First-principles data

WC run on tetragonal lanthanum nickel antimonide (La4Ni3Sb8) in P-4m2, Bi(Sb) (site 3 of 4), doped with 12.5% bismuth finished: average DOS within approximately ±0.4 eV of the Fermi level = 0.585 states/eV per atom